Simulation summary

* Si dangling bond (backed by three O) with P in place of the Si near the interface of SiO2 on Si0.75Ge0.25(001) strained to Si, 3.6 Å into the amorphous SiO2 from interface 2: HSE06 (remark: one site in one model; not checked against measurements) passivation reaction energy (negative if exothermic) exchanging atoms with black P and Si (Fermi level at mid-gap of Si0.75Ge0.25) 0.85 eV